Simulation summary

## In$_{2}$SbBi [P4mm, #99], 1.5 GPa
revPBE results
computed VBM–CBM gap: 0.0 eV

## InGa$_{2}$P$_{3}$ [P3m1, #156], uniaxially strained by -1% along [0001]
PBE+D3 results
cell volume per atom: 22 Å³ per atom

## layered perovskite KLaTiO$_{4}$, -1.6% equibiaxial strain in (001)
r2SCAN results
average electron effective mass: 0.88 m_e

## MgInAlO4 [R3m], +1% uniaxial strain along [1-100]
HSE06 results
computed E$_{g}$ (direct): 4.475 eV

## SnGeBi$_{4}$S$_{8}$, nanosheet
PBE+D3(BJ) results
computed VBM–CBM gap: 0.0 eV

## ideal β-cristobalite silica, uniaxially strained by +1.2% along [111]
non-SCC DFTB (tight binding) results
lowest optical phonon frequency at Γ (imaginary shown as negative): -105.3 1/cm

## TaWS$_{2}$Se$_{2}$ [P$\bar{6}$m2, #187]
PBE+D3(BJ) results
D(E) averaged from about 0.2 eV below to about 0.2 eV above E$_{F}$: 0.453 states/eV per atom

## SnCdSSe, nanosheet, isotropic in-plane strain of +1.6%
SCAN results
remark: doubtful
electron affinity χ: 3.5 eV